We ran r²SCAN on La2Pb2SO3Cl2 (Pm) and found that its ΔEf is -2.30 eV per atom.